DFT results

clean Ge(111)-2×2 with adatoms, reaction SiCl4(g) → SiCl3* + Cl* (dissociative adsorption; SiCl3 goes to the Ge rest atom and Cl to the Ge adatom) at an adatom and the nearest rest atom (bare Ge and bare Ge), 1.66 nm² cell
functional: r2SCAN+rVV10
Si-Ge bond length of the newly formed bond in the product: 2.38 angstrom
Cl-Ge bond length of the newly formed bond in the product: 2.19 angstrom